Calculated properties

amorphous In-Zn-O with In:Zn = 1:1, O atom (bonded to 1 In and 2 Zn; to 2 In and 2 Zn without the defect; 3.62 Å from the defect) at interstitial H (charge -1; as H on metal; nearest metals In at 1.9 Å, Zn at 2.0 Å, In at 2.2 Å, In at 3.0 Å and In at 3.4 Å); r2SCAN meta-GGA (remark: not checked against measurements; a learned potential made the glass; usually not the lowest form at this charge; includes a lasting rearrangement of the glass; without the cell's charged background, about 0.2 eV higher per unit of positive charge; with the core hole its sign may differ); O 1s XPS binding energy shift (initial-state approximation) referenced to the mean of all O sites in the defect-free film: -0.01 eV; change in the atom's initial-state O 1s binding energy on introducing the defect: -0.23 eV